aluminum nitride AlN, yttrium substitutional on aluminum adjacent to a zirconium substitutional on aluminum, charge -1, spin 1, about Cs symmetry, nucleus: Zr with 5 N at 2.10 to 2.79 Å, part of the defect and with the most spin; r2SCAN on HSE06 geometries (remark: not checked against measurements; sensitive to the k-mesh); ⁹¹Zr quadrupole coupling constant CQ: -29.5 MHz
baddeleyite (O2Zr), calcium substitutional on zirconium adjacent to a hydrogen interstitial defect, charge 0, spin 1/2, about C1 symmetry, nucleus: Zr with 7 O at 2.09 to 2.17 Å, 2.09 Å from the atom with the most spin; DD-PBE0 on HSE06 geometries (remark: this charge is never the stable one); ⁹¹Zr quadrupole coupling constant CQ: -37.2 MHz; Voronoi spin population of the atom: -0.020 electrons
α-Al2O3, zinc substitutional on aluminum adjacent to a zirconium substitutional on aluminum, charge -1, spin 1/2, about C1 symmetry, nucleus: Zr with 6 O at 1.96 to 2.23 Å, part of the defect and with the most spin; DD-PBE0 on HSE06 geometries (remark: not checked against measurements); ⁹¹Zr quadrupole coupling constant CQ: -40.3 MHz
HfZrO4 (Pc), W on Hf's site next to Y on Hf's site, polar orthorhombic phase, Hf and Zr in alternate (001) planes, charge -1, spin 1, about C1 symmetry, nucleus: Zr with 7 O at 2.04 to 2.31 Å, 3.43 Å from the atom with the most spin; DFT-HSE06 (remark: not checked against measurements); ⁹¹Zr quadrupole coupling constant CQ: -19.5 MHz; asymmetry of the EFG tensor: 0.55
zircon-type O4SiZr, hydrogen interstitial defect adjacent to a hydrogen interstitial defect, charge +1, spin 1/2, about C1 symmetry, nucleus: Zr with 8 O at 2.16 to 2.49 Å, with the most spin; DD-PBE0 on HSE06 geometries (remark: not checked against measurements; this charge is never the stable one); ⁹¹Zr quadrupole coupling constant CQ: -57.3 MHz
alpha-quartz SiO2 (P3221), Zr on Si's site next to interstitial K, charge 0, spin 1/2, about C1 symmetry, nucleus: Zr with 4 O at 1.98 to 2.03 Å, part of the defect and with the most spin; DFT-HSE06 (remark: not checked against measurements; this charge is never the stable one); ⁹¹Zr quadrupole coupling constant CQ: -63.8 MHz; asymmetry of the EFG tensor: 0.71
beta-Ga2O3 (C2/m, monoclinic), beryllium substitutional on gallium adjacent to a zirconium substitutional on gallium, charge +1, spin 1/2, on the Ga site with 4 O at a mean 1.84 Å and the Ga site with 6 O at a mean 2.00 Å, about C1 symmetry, nucleus: Zr with 6 O at 2.02 to 2.16 Å, part of the defect, 4.69 Å from the atom with the most spin; PBEsol on HSE06 geometries; ⁹¹Zr quadrupole coupling constant CQ: -28.8 MHz; Voronoi spin population of the atom: 0.000 electrons